Simulation summary

## tetragonal NaCdAs in P4/nmm
DFT (r2SCAN) results
formation energy: -0.48 eV per atom

## tetragonal Nb2Fe in P42/mnm
DFT (PBEsol) results
volume: 15.1 Å³ per atom